Simulation summary

DD-RSH-CAM gives W on Hf's site in HfZrO4 in Cmmm (remark: this charge state isn't settled) a nearest-neighbor W-O distance (charge state -1) of 2.12 Å, a W dopant offset from the lattice site at q = -1 of 0.00 Å, a nearest-neighbor W-O distance (charge state -2) of 2.06 Å and a W dopant offset from the lattice site at q = -2 of 0.01 Å. r2SCAN meta-GGA gives substitutional W on the Sr site (W_{Sr}) in cubic strontium titanium oxide a nearest-neighbor W-O distance (charge state +4) of 1.74 Å, a W dopant offset from the lattice site at q = +4 of 0.73 Å, a nearest-neighbor W-O distance (charge state +3) of 1.75 Å, a W dopant offset from the lattice site at q = +3 of 0.67 Å, a nearest-neighbor W-O distance (charge state +2) of 1.99 Å and a W dopant offset from the lattice site at q = +2 of 0.95 Å. r2SCAN meta-GGA predicts that substitutional W on the Hf site (W_{Hf}) in polar orthorhombic hafnium dioxide in Pca2_1, orthorhombic has a nearest-neighbor W-O distance (charge state 0) of 2.05 Å, a W dopant offset from the lattice site at q = 0 of 0.05 Å, a nearest-neighbor W-O distance (charge state -1) of 2.09 Å, a W dopant offset from the lattice site at q = -1 of 0.30 Å, a nearest-neighbor W-O distance (charge state -2) of 2.09 Å and a W dopant offset from the lattice site at q = -2 of 0.53 Å. DD-RSH-CAM gives substitutional W on the La site (W_{La}) in hexagonal lanthanum(III) oxide in P-3m1, trigonal a nearest-neighbor W-O distance (charge state +3) of 1.92 Å, a W dopant offset from the lattice site at q = +3 of 0.24 Å, a nearest-neighbor W-O distance (charge state +2) of 1.90 Å, a W dopant offset from the lattice site at q = +2 of 0.25 Å, a nearest-neighbor W-O distance (charge state 0) of 1.86 Å and a W dopant offset from the lattice site at q = 0 of 0.95 Å. r2SCAN meta-GGA predicts that interstitial W in ZrSiO4 in I41/amd has a nearest-neighbor W-O distance (charge state -2) of 2.15 Å and a nearest-neighbor W-O distance (charge state -4) of 2.16 Å. HSE06 hybrid DFT predicts that substitutional W on the Ta site (W_{Ta}) in LiNbO3-type lithium tantalate (remark: this charge state isn't settled) has a nearest-neighbor W-O distance (charge state +1) of 1.82 Å, a W dopant offset from the lattice site at q = +1 of 0.01 Å, a nearest-neighbor W-O distance (charge state 0) of 1.83 Å, a W dopant offset from the lattice site at q = 0 of 0.04 Å, a nearest-neighbor W-O distance (charge state -1) of 1.96 Å and a W dopant offset from the lattice site at q = -1 of 0.07 Å. DD-RSH-CAM gives substitutional W on the Sn site (W_{Sn}) in cassiterite (stannic oxide) a nearest-neighbor W-O distance (charge state +2) of 1.90 Å, a W dopant offset from the lattice site at q = +2 of 0.00 Å, a nearest-neighbor W-O distance (charge state +1) of 1.95 Å and a W dopant offset from the lattice site at q = +1 of 0.00 Å. r2SCAN meta-GGA predicts that substitutional W on the Ta site (W_{Ta}) in B-tantalum(V) oxide has a nearest-neighbor W-O distance (charge state 0) of 1.77 Å, a W dopant offset from the lattice site at q = 0 of 0.05 Å, a nearest-neighbor W-O distance (charge state -1) of 1.85 Å, a W dopant offset from the lattice site at q = -1 of 0.07 Å, a nearest-neighbor W-O distance (charge state -2) of 1.94 Å and a W dopant offset from the lattice site at q = -2 of 0.12 Å.